First-principles data

| Formula | Case | Functional | Remark | Result |
|---|---|---|---|---|
| extra O atom at an interstitial site near the amorphous SiO2/amorphous InGaZnO4 interface | 3.0 Å from interface 2 in a-InGaZnO4, coordinated by 1 In and 1 O in the +1 charge state and by 3 In in the -2 charge state | HISS | one site in one model; the glass itself may hold the carrier; includes a wider rearrangement of the stack; not converged with the cell's size; its depth differs with its charge; the same calculation in HSE06 missed its lab check | transition level above valence band of amorphous InGaZnO4 (0/-2) 2.82 eV |
| O vacancy with added S near the amorphous Al2O3/amorphous InGaZnO4 interface | d_int = 1.5 Å (in a-InGaZnO4, from interface #1) | hybrid DFT (HSE06) | one site in one model; a metastable level; this method missed its lab check | transition level above valence band of amorphous InGaZnO4 (+1/0) 1.15 eV |